Calculations on a surface Cu atom (bonded to 9 Cu, and to Cl and Ta of the adsorbate; 0.1 Å above the adsorbate-free surface's top heavy atom) beside intact adsorbed TaCl5 on pristine Cu(111) (surface coverage 1.14 nm⁻²) with RPBE ΔSCF on r²SCAN+rVV10 geometries (remark: its lab check passed, but had no case like this) yield a Cu 2p3/2 binding energy (referenced to the Fermi level, calibrated to one measured line) of 932.78 eV and a Cu 2p3/2 CLS relative to the substrate component of -0.03 eV.